Simulation summary

Crystal & Space group & Method & Result \\
\hline
Cs$_2$FeAuCl$_6$ & I4/mmm & r2SCAN+U+rVV10 & maximum on-site magnetic moment 3.91 μB; saturation magnetic polarisation J$_s$ 0.00 T; energy of the lowest non-ferromagnetic order relative to the ferromagnetic state -117 meV per magnetic atom \\
KAg(CN)$_2$ & R$\bar{3}$ & r2SCAN & total magnetic moment per atom 0.00 Bohr magnetons per atom \\
La$_3$Pt$_2$Sn$_3$ & Cmcm & r2SCAN & mean atomic volume 26.3 Å³/atom \\
Ba$_2$PbCl$_6$ & P31c & r2SCAN+rVV10 & enthalpy of formation -2.50 eV/atom \\
CaAu2Zn & Cmcm & r2SCAN & bulk modulus K 81 GPa \\
AsCl$_2$F$_7$ & P1 & r2SCAN+D4 & density ρ 2.60 g/cc; ΔE vs. competing phases 116 meV atom⁻¹ \\
KVMoO$_6$ & P2$_1$ & r2SCAN+rVV10 & enthalpy of formation -2.37 eV/atom \\
Rb$_2$HfO$_3$ & P6$_3$/mcm & PBE & mean atomic volume 18.4 Å³/atom \\
LiBiTe$_2$ & R$\bar{3}$m & r2SCAN with spin-orbit coupling & E$_{inv}$ (r2SCAN, negative for inverted bands) 0.39 eV \\
NaInSn$_2$ & P2$_1$2$_1$2$_1$ & r2SCAN & enthalpy of formation -0.21 eV/atom \\
MoSi2-type Au$_2$Al & I4/mmm & r2SCAN & total magnetic moment per atom 0.00 Bohr magnetons per atom \\
CrPS$_3$ & C2/m & r2SCAN+rVV10 & enthalpy of formation -0.57 eV/atom \\